Calculated properties

1. SOCl<sub>2</sub> on Si(111) terminated by one H atom per surface Si atom, coverage 0.87 per nm², reacted: split into SOCl (on Si) and Cl (on Si), 1 S-Cl bond opened: r²SCAN+rVV10 (remark: not checked against measurements; other products may be lower) E<sub>ads</sub> for reactive adsorption from the gas phase (negative if exothermic) -0.85 eV
2. CF<sub>2</sub> adsorbate on a bare m-ZrO<sub>2</sub>(001) slab, coverage 0.93 per nm², reacted: split into CF (on O and Zr) and F (on Zr), 1 C-F bond opened: HSE06-D3//r²SCAN+rVV10 (remark: not checked against measurements; the surface is metastable, as it has a lower form; other products may be lower) E<sub>ads</sub> for reactive adsorption from the gas phase (negative if exothermic) -4.39 eV